Computed values

[r2SCAN+rVV10] PH3(ads) on clean Al(111), undissociated, 0.91 molecules/nm²: shortest interfacial P-Al bond, adsorbate P to substrate Al = 2.52 Å, largest change in phosphorus-hydrogen bond length on adsorption = -0.005 Å
[rev-vdW-DF2] PH2 surface species on a RuAl(100) slab with aluminum termination: nearest-neighbour P_ads–Al_surf distance = 2.47 Å, P-H bond length of the adsorbed species = 1.43 Å